- SiMe4 adsorbed on a free monolayer of MoS2, with one top S in 16 missing, adsorbed without dissociation, 0.72/nm²: r²SCAN+rVV10 shortest nonbonded H···Mo distance between adsorbate H and surface Mo 3.45 Å
- gaseous ScBr3, name: scandium tribromide: ωB97M-V//ωB97X-D3(BJ) E(cation, optimized) − E(cation, neutral geometry) -0.64 eV, energy of the optimised anion relative to the vertically formed anion -0.28 eV
- reaction Mo(N(CH3)2)2N* → Mo(N(CH3)2)N* + N(CH3)2* on Mo/N-terminated β-Mo2N(001): harmonic transition-state theory on RPBE//rev-vdW-DF2 log10 of the forward rate constant in s⁻¹ at 200 °C -4.3, log10 of the forward rate constant in s⁻¹ at 300 °C -1.2, log10 of the forward rate constant in s⁻¹ at 400 °C 1.0, log₁₀(k_−1/s⁻¹), reverse step, per site with θ = 1 for each reacting adsorbate, T = 300 °C 3.2
- single interstitial Mo atom in a-Ga₂O₃, average of the lowest-energy sites of the cells: r²SCAN+rVV10 on r²SCAN geometries (remark: not checked against measurements; a learned potential made the glass; charge or spin leaves the guest in some cells; a charge between them is left out, as it didn't stay on the guest) (3+/0) level relative to the valence band maximum 2.32 eV
- an isolated pair of neutral Te and Ba atoms, lowest electronic state found, spin-unrestricted: scalar-relativistic PBE0 (remark: unlike r2SCAN's) net number of unpaired spins at a separation of 0.6 Å 4
- amorphous mixed oxide of indium, gallium and zinc in the atomic proportions 3:1:2, Zn atom (bonded to 4 O; 2.72 Å from the defect) at interstitial H (charge -1; as a hydroxyl; nearest metals Ga at 2.4 Å, In at 2.6 Å, Zn at 2.7 Å, In at 2.7 Å and In at 2.9 Å): LAK on r²SCAN geometries (remark: such values missed their lab check; a learned potential made the glass; metals trap two of the electrons, and in HSE06 such forms are almost never as stable as charge +1; includes a lasting rearrangement of the glass) zinc-67 quadrupolar coupling C_Q 20.8 MHz
- cubic cobalt metal (Co) [Fm-3m], Cᵢ center, ferromagnetic, CH₄ and H₂ partial pressures of 1 bar each, assuming no compound formation: RPBE (remark: this method missed its lab check on heats of solution) log10 of the equilibrium concentration of dissolved C in atoms per host atom at 100 °C -16.2, log10 of the equilibrium concentration of dissolved C in atoms per host atom at 400 °C -6.7, log10 of the equilibrium concentration of dissolved C in atoms per host atom at 800 °C -2.0
- monoclinic hafnium(IV) oxide, Fᵢ–Al_Hf pair, charge -1, spin 1/2, about C1 symmetry, nucleus: O with 3 Hf at 2.06 to 2.13 Å, 2.49 Å from the atom with the most spin: PBEsol on HSE06 geometries (remark: this charge is never the stable one) ¹⁷O Fermi contact term -4.63 MHz, ¹⁷O axial hyperfine parameter b with A∥ = a + 2b -8.37 MHz, Voronoi spin population of the atom 0.051 electrons
- gas-phase ion-pair formation e⁻ + Ta(OEt)2 → Ta(OEt)⁺ + OEt⁻ + e⁻: B2GP-PLYP-D3(BJ)//ωB97X-D3(BJ) (remark: not checked against measurements; a ground state's spin is unsure) thermochemical onset at 0 K 10.38 eV
- a-InGaZnO₄ at a low density of 5.24 g/cm³, O atom (neighbours Ga at 1.84 Å (which has 4 O), Ga at 1.85 Å (4 O), In at 2.16 Å (5 O); 2.94 Å from the defect) at an O vacancy (charge 0; the missing O was bonded to 2 Ga and 1 Zn; nearest metals Zn at 1.4 Å, Ga at 1.7 Å, Ga at 2.8 Å, Ga at 3.6 Å and In at 3.7 Å), spectrum broadened by 1 eV, photon energies calibrated using the experimental ZnO peak: LAK with a full core hole on r²SCAN geometries (remark: not checked against measurements; a learned potential made the glass) cross section at the 1st of 2 maxima in the O K-edge NEXAFS spectrum 0.95 Mb, peak absorption cross section at the oxygen K edge (2nd peak out of 2) 0.95 Mb
- amorphous ternary oxide containing gallium and zinc in a mole ratio of 1 to 5, Zn atom (bonded to 4 O; 2.27 Å from the defect) at an O vacancy (charge +2; the missing O was bonded to 4 Zn; nearest metals Zn at 2.1 Å, Zn at 2.3 Å, Zn at 2.3 Å, Zn at 2.4 Å and Zn at 2.9 Å): DFT (r2SCAN) (remark: not checked against measurements; a learned potential made the glass; without the cell's charged background, about 0.2 eV higher per unit of positive charge; with the core hole its sign may differ) initial-state Zn 1s core-level shift (CLS) from the mean Zn binding energy in the defect-free film 0.81 eV, initial-state ΔBE(Zn 1s) vs. the same atom without the defect 0.56 eV
- CH₃CC(a) → CH₂CC(a) + H(a) on the Si-terminated (10-12) face of NbSi₂: harmonic transition-state theory on RPBE//rev-vdW-DF2 log10 of the forward rate constant in s⁻¹ at 200 °C -0.1, log10 of the forward rate constant in s⁻¹ at 300 °C 2.1, log10 of the forward rate constant in s⁻¹ at 400 °C 3.7, log₁₀(k_−1/s⁻¹), reverse step, per site with θ = 1 for each reacting adsorbate, T = 300 °C 6.2
- hexagonal scandium silicide Sc₅Si₃ [P6₃/mcm]: RPBE//rev-vdW-DF2 (remark: not checked against measurements) Gibbs energy of formation, harmonic approximation, 200 °C -0.745 eV/atom, Gibbs energy of formation, harmonic approximation, 300 °C -0.744 eV/atom, Gibbs energy of formation, harmonic approximation, 400 °C -0.742 eV/atom
- gas-phase ligand exchange Rh(C2H4)2(acac) + Al(CH3)3 → Rh(C2H4)2(CH3) + Al(acac)(CH3)2, acac: acetylacetonate: transition-state theory with Eckart tunneling on r²SCAN-D4//ωB97X-D3(BJ) (remark: not checked against measurements; one step's saddle wasn't found in DFT; a far lower saddle may exist; overstated, as the saddle lies below the reactants) log₁₀ of the second-order rate constant (cm³ molecule⁻¹ s⁻¹) in the infinite-pressure limit at 100 °C -9.5, log₁₀ of the second-order rate constant (cm³ molecule⁻¹ s⁻¹) in the infinite-pressure limit at 200 °C -9.5, log₁₀ of the second-order rate constant (cm³ molecule⁻¹ s⁻¹) in the infinite-pressure limit at 300 °C -10.0, log₁₀ of the second-order rate constant (cm³ molecule⁻¹ s⁻¹) in the infinite-pressure limit at 400 °C -10.7
- the aqueous conversion of [In(H2PO4)2(H2O)4]⁺ (octahedral, singlet, ligand bound by 2 phosphoryl O, protonated at phosphoryl O ×4) to [In(H2PO4)2(H2O)3]⁺ (octahedral, singlet, ligand bound by 3 phosphoryl O, protonated at phosphoryl O ×4), balanced by liquid water; ligand, in any protonation state: phosphate: r²SCAN-D4/SMD//B3LYP-D4 with no outer waters (remark: not checked against measurements) Gibbs energy change under standard-state conditions at 25 °C 17.5 kJ/mol
- gaseous chd, name: 1,3-cyclohexadiene: B2GP-PLYP-D3(BJ)//ωB97X-D3(BJ) vertical ionization energy 8.27 eV, adiabatic ionization energy 8.00 eV
- gaseous ZnH(hmds), name: (bis(trimethylsilyl)amido)hydridozinc: ωB97M-V without VV10//ωB97X-D3(BJ) μ_tot 0.05 D
- Ni2P [P-62m], r2SCAN structure: r²SCAN + Boltzmann transport with a constant relaxation time (remark: this method missed its lab check on Hall coefficients for a constant mean free path; a component's sign depends on the scattering that is assumed) 295 K ordinary Hall coeff. (low field, B along a, − for electrons, + for holes) 1.55 ×10⁻¹⁰ m³/C, normal Hall coefficient at 295 K in a weak magnetic field parallel to c (negative for n-type conduction) -0.211 ×10⁻¹⁰ m³/C, direction-averaged ordinary low-field Hall coefficient RH at 295 K (negative for electrons) 0.963 ×10⁻¹⁰ m³/C
- amorphous mixed oxide of indium, gallium and zinc in the atomic proportions 2:1:1, O atom (bonded to 3 In; 3.09 Å from the defect) at an O vacancy (charge 0; the missing O was bonded to 3 In and 1 Zn; nearest metals Zn at 1.7 Å, In at 2.1 Å, In at 2.1 Å, In at 2.6 Å and In at 3.5 Å): DFT (r2SCAN) (remark: not checked against measurements; a learned potential made the glass; with the core hole its sign may differ) initial-state O 1s core-level shift (CLS) from the mean O binding energy in the defect-free film -0.37 eV, initial-state ΔBE(O 1s) vs. the same atom without the defect 0.18 eV
- elementary step SiH(CH₃)₃* + * → Si(CH₃)₃* + H* on Mo(110): RPBE//rev-vdW-DF2 (remark: not checked against measurements) surface reaction energy ΔE, each adsorbate in its own cell -1.11 eV
- reaction Ta((CH3)3CN)(N(CH3)2)3(NH)* + H* → Ta((CH3)3CN)(N(CH3)2)2(NH)* + HN(CH3)2* on N-terminated ε-TaN(10-11): rev-vdW-DF2 (remark: a much lower path may exist) transition-state Ta–N bond length for the bond being broken 2.65 Å, N-H bond length in the transition state (forming bond) 1.42 Å, magnitude of the TS imaginary frequency with the slab atoms held fixed 1354 1/cm, net Bader charge of the adsorbate at the transition state -0.70 e, zero-point energy correction to the forward activation energy -0.03 eV
- hydrogenated amorphous silicon carbonitride (SiCN:H) with 39% H (modelled as Si36N22C28H54), one NO molecule, at one cell's bottleneck, centred 2.06 Å from the nearest atom of the undisturbed glass, closest contact N to H 2.21 Å: rev-vdW-DF2 on r²SCAN+rVV10 geometries (remark: not checked against measurements; the glass is a bond-switching model; the search can miss sites where the gas takes an electron or reacts; the barrier is only a lower bound for its path; the top is approximate, as no saddle converged) percolation barrier for permeation through the glass, measured from the free gas -0.03 eV, energy barrier for diffusion along the easiest path through the glass (highest point minus lowest-energy site) 0.29 eV
- zinc blende GeSi, Mg_Ge center, ordered supercell, q = 0, 2 unpaired spins: DFT-PBEsol (remark: rough, as its electronic state depends on the k-points) on-site IFC of Mg (softest axis) 5.8 eV/Å², intermediate principal value of the onsite force-constant tensor Φii of the magnesium atom 5.8 eV/Å², on-site force constant of Mg along the stiffest direction 7.9 eV/Å²
- amorphous Ta2O5 with 4.7 OH per nm², reaction O-H* + RuCpEt(CO)2 → O-Ru(C5H5)(CO)2* + C2H6 (RuCpEt(CO)2 = dicarbonyl(cyclopentadienyl)(ethyl)ruthenium), 1.27 nm² cell, gas at 10 Pa: transition-state theory on ωB97M-V//r²SCAN+rVV10 (remark: r2SCAN+rVV10 missed its lab check on sticking probabilities; one patch of a glass that a learned potential made; the slab has a lower form) Arrhenius parameter Ea for the rate constant from the adsorbed state at 250 °C 1.06 eV, log k (base 10, k in s⁻¹) for the surface reaction from the adsorbed state at 250 °C 2.3, lg(k_rev/s⁻¹), T = 250 °C -4.0, base-10 logarithm of the reactive sticking coefficient, 250 °C -5.5